DFT results

ωB97X-D3(BJ) run on gaseous Sb(SH)2⁺, singlet, cation of: bis(sulfanyl)antimony finished: Hirshfeld charge on the Sb atom = 0.67 e, Hirshfeld charge on each sulfanyl ligand = 0.16 e
ωB97X-D3(BJ) run on gaseous Sb(NMe2)⁺, doublet, cation of: (dimethylamido)antimony finished: Hirshfeld charge on the Sb atom = 0.73 e, Hirshfeld charge on the dimethylamido ligand = 0.27 e, Hirshfeld spin population on the Sb atom = 1.00, Hirshfeld spin population on the dimethylamido ligand = 0.00